DFT (PBE) predicts that Zn6MoV (space group P4/mmm, tetragonal) (+2.4% (100) biaxial strain) has a DOS within ~0.2 eV of EF of 0.325 states/eV per atom.
PET-OMat-S (machine-learned potential) predicts that NiPd (space group P-3m1, trigonal) has a VRH shear modulus G of 50.70 GPa, a polycrystalline Young's modulus (Hill) of 138.8 GPa, a C11 of 254.3 GPa, a C12 of 149.6 GPa, a C13 of 124.6 GPa and a C33 of 279.7 GPa.